MVS run on AlSiCN [P3m1], (11-20) surface, 7.7 Å film finished: valence band maximum below the vacuum level = 5.48 eV
HISS+SOC run on Cd5S4Se [I-4], (100) surface, 4.6 Å film finished: valence band maximum below the vacuum level = 6.96 eV
LDA run on In2GaAlSe6 [C2/c], (001) surface, 7.9 Å film finished: valence band maximum below the vacuum level = 5.76 eV
HSE run on Br2LuS2Sc, Te atom occupying a Br lattice site (next to 2 Lu) in a sheet, 1 in 12 (remark: doubtful) finished: valence band maximum below the vacuum level = 6.88 eV
GGA-PBEsol run on (11-20)-oriented Br2HK surface [No. 194], 10.2 Å film finished: valence band maximum below the vacuum level = 6.57 eV
HSE run on (100)-oriented Cs2PdTe2 surface [No. 71], 8.1 Å film finished: valence band maximum below the vacuum level = 2.79 eV
r²SCAN+D3(BJ)-ATM run on Rb2YScS4 [P-3m1], (11-20) surface, 5.9 Å film finished: valence band maximum below the vacuum level = 4.28 eV
r²SCAN+D3(BJ) run on Ga2I6Sn [No. 146], two-dimensional (2D) nanosheet, 4 layers finished: valence band maximum below the vacuum level = 5.83 eV
r²SCAN run on PtGeS [Pca21], (100) surface, 11.7 Å film finished: valence band maximum below the vacuum level = 5.09 eV
r²SCAN run on LuYO4, (010) film, about 7 Å thick (on the ordered crystal's own axes), with La for the outermost Lu finished: valence band maximum below the vacuum level = 4.07 eV
HSE run on ILaPt, two-dimensional (2D) nanosheet finished: valence band maximum below the vacuum level = 5.31 eV
r²SCAN+D3(BJ)-ATM run on (11-20)-oriented HSSc surface [No. 187], 8.7 Å film finished: valence band maximum below the vacuum level = 5.38 eV
MS2 run on (11-20)-oriented BaSe3Ti surface [No. 156], 4.5 Å film finished: valence band maximum below the vacuum level = 5.19 eV
HSE run on (110)-oriented S3Ta2 surface [No. 11], 8.6 Å film (remark: doubtful: this k-mesh is coarse for a metal) finished: valence band maximum below the vacuum level = 3.44 eV
HSE run on CaMgS2, (001) film, about 8 Å thick (on the ordered crystal's own axes) finished: valence band maximum below the vacuum level = 5.76 eV
HISS run on YSeF [P63/mmc], (11-20) surface, 5.9 Å film finished: valence band maximum below the vacuum level = 6.77 eV